Simulation summary

Task: estimate the SevenNet-0 (machine-learned potential) result for ordered Mo₀.₅W₂.₅Co in No. 115.
Answer: bulk modulus K 339 GPa